Simulation summary

## α-cristobalite SiO2(101) slab bearing 4.9 single silanols (≡Si-OH) per square nanometer of surface, band of the bend of OH bonded to Ge (the lower in wavenumber of 2 such; one mode per cell) at the reacting site after the step Ge-O-H* + Hf(NMe2)4 → Ge-O-Hf(NMe2)3* + HNMe2 (earlier: GeCl4 binds at O-H and loses Cl as HCl, then H2O replaces the grafted group's Cl with OH, releasing HCl (three times)), supercell cross-section 1.6 nm²
r²SCAN+rVV10 results
remark: not checked against measurements; the product may have lower forms
IR intensity per cell with the field normal to the surface: 12 km/mol

## bare Mo(110), band of the skeletal bend at CH bonded to two C and three Mo (mixed with the symmetric Mo-C stretch of CH bonded to two C and three Mo; the 4th highest in wavenumber of 5 such; one mode per cell) at the reacting site after the step Pt(MeCp)Me3 → Pt(MeCp)Me2* + Me*, 1.1 nm² cell
r²SCAN+rVV10 results
remark: not checked against measurements; other bonds also changed, which the equation doesn't show; the product may have lower forms
IR intensity per cell with the field normal to the surface: 0.2 km/mol

## clean Ru(0001) surface, band of the C-C stretch of CH bonded to two C and Ru (mixed with the bend of CH bonded to two C and Ru; the higher in wavenumber of 2 such; one mode per cell) at the reacting site before the step C5H5* + H* → CpH (earlier: CpH dissociates at a bond to H), supercell cross-section 1.0 nm²
rev-vdW-DF2 results
remark: not checked against measurements
IR intensity per cell with the field normal to the surface: 0.0 km/mol

## otherwise hydrogen-saturated 2×1 germanium (001) surface, band of the rock of SiH3 bonded to Ge (4 modes per cell) at the reacting site after the step Si2H6(g) → SiH3* + SiH3* (at the two atoms of one dimer (bare Ge and bare Ge)), supercell cross-section 2.6 nm²
r²SCAN+rVV10 results
remark: not checked against measurements; the product may have lower forms
IR intensity per cell with the field normal to the surface: 0.6 km/mol